Calculated properties

We ran HSE06 on ZrFeRhTl (space group F-43m) (remark: doubtful) and found that its calculated band gap is 0.3 eV.
We ran PBEsol on V2CoNiSi2 (space group P-4m2) (+0.5% (001) biaxial strain) (remark: doubtful) and found that its spin polarisation near the Fermi level is 23.13 %.
When CdSc2CSn (space group P4/mmm) is calculated with MACE-MPA-0 (machine-learned potential), the bulk modulus B0 is 82 GPa.
When ordered HgS0.2Te0.8 (space group Imm2) (+3% (010) biaxial strain) is calculated with PBEsol, the cell volume per atom is 34 Å³/atom.
When PbBi2HfO6 (space group R3) is calculated with MACE-MPA-0 (machine-learned potential), the formation energy is -2.0 eV atom⁻¹.
When GaSnO3 (space group P-31m) (keeping the AlSnO3 lattice) is calculated with vdW-DF3-opt1, the hole conductivity effective mass (directional harmonic mean) is 0.792 m0.
We ran rev-vdW-DF2 on TiPt2S2Se4 (space group Cm) (on the lattice of ZrPt2S2Se4) and found that its calculated Eg (direct) is 0.477 eV.
We ran PBEsol on ScTi2Cr3 (space group P4/mmm) (remark: doubtful) and found that its lattice constant a is 3.088 Å, its c lattice constant is 9.427 Å, its crystal density is 5.480 g/cm³, its mean nearest-neighbor separation is 2.657 Å, its shortest Cr nearest-neighbour distance is 2.606 Å and its longest Cr–neighbour distance in the first coordination sphere is 3.088 Å.
When ordered Ge0.5Si3.5C (space group Imm2) is calculated with HSE12s, the cell volume per atom is 16 Å³/atom.
We ran HSE06 on C6H16I2N2Pd (space group C2/c) (at 2 gigapascals) and found that its electron band mass is 1.04 m0.
We ran PBEsol on TeS (space group P1) (at 2 gigapascals) and found that its volume change is -6.558 %.
We ran r2SCAN on AgAlS2O8 (space group C2/m) and found that its electron band mass is 0.61 m0.
We ran rMGGAC on KFeO6I (space group P312) (at 5 gigapascals) and found that its magnetization M is 0.2 Bohr magnetons per atom.
When PdNi2 (space group C2/m) (on the lattice of CoNi2) is calculated with PBEsol, the mean nearest-neighbor separation is 2.356 Å and the mean Pd-site bond distance (CN = 12) is 2.471 Å.
We ran r2SCAN on La4NiO8 (space group Cmmm) (+1.5% shear strain between [010] and [001]) and found that its strain-induced change in total energy is -4.472 meV per atom and its stress in shear is 1.054 GPa.
We ran PET-OMat-S (machine-learned potential) on CoNi5 (space group C2/m) and found that its lowest q = 0 optical phonon frequency ν_opt (minus sign if imaginary) is 144.1 1/cm.
We ran HSE06 on ordered PbCd0.5Zn0.5Se2 (space group Pm) and found that its cell volume per atom is 32 Å³/atom.
We ran rigid-ion Morse (force field) on Ge2SnSiO8 (space group Pmmm) (-1% uniaxial strain along [001]) and found that its strain-induced change in total energy is 1.503 meV per atom and its uniaxial tensile stress (negative in compression) is -5.000 GPa.
We ran PET-OMat-S (machine-learned potential) on Mn2FeRh2CoAl2 (space group P-4m2) and found that its cell volume per atom is 13 Å³/atom.
We ran r²SCAN+D3(BJ) on C13H12N2O2 (space group P-1) (+0.8% (001) biaxial strain) and found that its hole conductivity effective mass (directional harmonic mean) is 4.347 m0, its strain-induced change in total energy is 0.020 meV per atom and its average in-plane stress (tensile positive) is 0.086 GPa.
We ran HSE06 on Ag2Al2STe3 (space group P1) (P1 order with 50% unlike pairs) and found that its lattice constant a is 6.292 Å, its lattice constant b is 6.173 Å, its c lattice constant is 7.215 Å, its crystal density is 5.041 g/cm³ and its mean nearest-neighbor separation is 2.492 Å.
When CdGeS2 (space group P4/mmm) is calculated with HSE06 (remark: doubtful: it includes the strain energy of another functional's geometry), the formation energy is -0.4 eV atom⁻¹.
We ran LAK on Bi6O8Se (space group R-3) (remark: doubtful: it includes the strain energy of another functional's geometry) and found that its formation energy is -1.2 eV atom⁻¹.
When Nb2V2PdIn (space group Cmm2) (uniaxial [010] strain of -1.6%) is calculated with r2SCAN, the cell volume per atom is 16 Å³/atom.